Computed values

methylated silica glass (SiCOH) with three Si atoms for every two methyl groups (simulation cell Si27C18O45H54), reaction Si-CH3 + H2 → Si-H + CH4 of one molecule with one Si-CH3 bond, attack at the Si of one SiO3C1 unit, 1.84 Å bond taken as typical, leaving C attached to 3 H and 1 Si at 110°, 110° and 111° to this bond by r²SCAN+rVV10 (remark: the glass is a bond-switching model; other bonds change too) -> ZPE correction to the TS energy (relative to the gas-phase molecule and the empty glass) 0.13 eV
low-density SiO2 glass, reaction Si-O + HF → Si-F + H-O of one molecule with one Si-O bond, one bond selected for low E_TS, r = 1.62 Å, CN(attacked Si) = 4 O, CN(leaving O) = 2 Si, θ(Si–O–Si) = 129° by r²SCAN+rVV10 (remark: the glass is a bond-switching model; the attacked bond doesn't fully break) -> ZPE correction to the TS energy (relative to the gas-phase molecule and the empty glass) -0.01 eV, change in zero-point energy on reaction (from the free molecule and the empty glass) 0.11 eV